formula, case, functional, remark, "ETS − E(DB⁰) − E(NH3, gas) [eV]", energy change from the isolated neutral dangling bond and gaseous NH3 to the final state [eV]
near-interface Ge dangling-bond defect backed by one Ge and two Si at SiO2 on relaxed Si0.5Ge0.5(001), "0.9 Å into the Si0.5Ge0.5 from interface 1, total charge 0, reaction: Ge• + NH3 → Ge-NH2 + H", RPBE, "one path at one site in one model; the bonds that change differ from those named; the released atom ends up bonded, not free; not checked against measurements", 1.47, 1.44